Simulation summary

SrSm2S2F4 in I4/mmm, no. 139
functional: hybrid DFT (HSE06)
remark: 4f levels left out
theoretical band gap E_g: 2.60 eV

CsLu2CuSe4 in Cmcm, no. 63
functional: DFT (r2SCAN)
theoretical band gap E_g: 1.25 eV

In7TiAs8S32 in I-4, no. 82
functional: hybrid DFT (HSE06)
theoretical band gap E_g: 1.87 eV

LaNi4Pt in Cmmm
functional: DFT (r2SCAN)
theoretical band gap E_g: 0.00 eV

RbTaWO6 in Imma, no. 74
functional: DD-r2SCANH with spin-orbit coupling
theoretical band gap E_g: 4.81 eV
lab value: RbTaWO6 (Fd-3m): band gap 3.8 eV (powder)

Ag3MgF6 in P21/c, no. 14
functional: hybrid DFT (HSE06)
theoretical band gap E_g: 2.08 eV

Y6Se5S in C2/m, no. 12
functional: DFT (r2SCAN)
theoretical band gap E_g: 0.00 eV

beta-Mg2P2O7 in C2/m
functional: hybrid DFT (HSE06)
theoretical band gap E_g: 7.54 eV